amorphous SiO2 with a surface OH density of 4.1 nm⁻², O atom (in a molecule with no bond to the surface; bonded to C and Si; one of 2 alike) of intact adsorbed (3-aminopropyl)triethoxysilane, θ = 0.69 nm⁻² / r2SCAN ΔSCF on r2SCAN+rVV10 geometries (remark: its lab check passed, but had no case like this; one small patch, and a learned potential made the glass; the surface is metastable, as it has a lower form) / O 1s BE (vs. E_vac of the adsorbate-free surface, one-point calibration to experiment): 537.73 eV / ΔBE(O 1s) vs. the substrate peak: -0.48 eV / O 1s initial-state shift vs. the substrate line: -0.33 eV / O 1s final-state shift vs. the substrate line: -0.15 eV
hydroxylated monoclinic HfO2(-111), with 2.3 terminal OH and 2.3 bridging OH per nm², surface O atom (bonded to 3 Hf, and to Hf of the adsorbate; 1.5 Å below the adsorbate-free surface's top heavy atom) beside the adsorbed product of the step O-H* + O-Hf(NEt2)3* → (O)2Hf(NEt2)2* + HNEt2 (earlier: Hf(NEt2)4 binds at O-H and loses NEt2 as HNEt2), coverage 0.76 per nm² / HSE06 ΔSCF on r2SCAN+rVV10 geometries (remark: its lab check passed, but had no case like this; the product may have lower forms) / O 1s BE (vs. E_vac of the adsorbate-free surface, one-point calibration to experiment): 535.37 eV / ΔBE(O 1s) vs. the substrate peak: 0.18 eV
clean α-Al2O3(0001), surface O atom (bonded to H and 3 Al; donating an H bond to O; 0.1 Å below the adsorbate-free surface's top heavy atom) beside reacted HCOOH (split into CHO2 (on Al) and H (on O)), θ = 0.73 nm⁻² / PBEsol ΔSCF on r2SCAN+rVV10 geometries (remark: other products may be lower) / O 1s BE (vs. E_vac of the adsorbate-free surface, one-point calibration to experiment): 537.25 eV / ΔBE(O 1s) vs. the substrate peak: 1.78 eV
amorphous InGaZnO4 with a surface OH density of 6.9 nm⁻², surface O atom (bonded to H and In, and to Al of the adsorbate; 0.3 Å above the adsorbate-free surface's top heavy atom) beside the adsorbed product of the step O-AlMe2* + H2O → O-AlMe(OH)* + CH4 (earlier: AlMe3 monomer binds at O-H and loses Me as CH4), θ = 0.86 nm⁻² / HSE06 ΔSCF on r2SCAN+rVV10 geometries (remark: its lab check passed, but had no case like this; one small patch, and a learned potential made the glass; the surface is metastable, as it has a lower form; the product may have lower forms) / O 1s BE (vs. E_vac of the adsorbate-free surface, one-point calibration to experiment): 536.97 eV / ΔBE(O 1s) vs. the substrate peak: 2.43 eV
Si(100)-(2×1) with every dimer capped by one OH and one H, the OH groups aligned on one side of the row, O atom (in OH; bonded to H, and to Si of the surface; accepting an H bond from O) of reacted H2O2 (split into 2 × OH (on Si)), θ = 0.85 nm⁻² / PBEsol ΔSCF on r2SCAN+rVV10 geometries (remark: other products may be lower) / O 1s BE (vs. E_vac of the adsorbate-free surface, one-point calibration to experiment): 537.24 eV
Ru(0001) with a quarter monolayer of atomic oxygen adsorbed at hcp hollows in a (2×2) arrangement, O atom (bonded to H and C; donating an H bond to O) of intact adsorbed HCOOH, θ = 0.99 nm⁻² / RPBE ΔSCF on r2SCAN+rVV10 geometries / O 1s binding energy (referenced to the Fermi level, calibrated to one measured line): 533.20 eV
bare wurtzite ZnO(10-10), surface O atom (bonded to 2 Zn, and to Hf of the adsorbate; 0.3 Å above the adsorbate-free surface's top heavy atom) beside the adsorbed product of the step Hf(NMe2)4 → Hf(NMe2)3* + NMe2*, coverage 0.75 per nm² / PBEsol ΔSCF on r2SCAN+rVV10 geometries (remark: its lab check passed, but had no case like this; the product may have lower forms) / O 1s BE (vs. E_vac of the adsorbate-free surface, one-point calibration to experiment): 535.77 eV / ΔBE(O 1s) vs. the substrate peak: 0.15 eV
hydroxylated bixbyite In2O3(111), with 3.4 bridging OH per nm² / PBEsol ΔSCF on r2SCAN+rVV10 geometries / EB(O 1s) (interior site ~4 Å deep, E_vac = 0, calibrated to one experimental line): 534.06 eV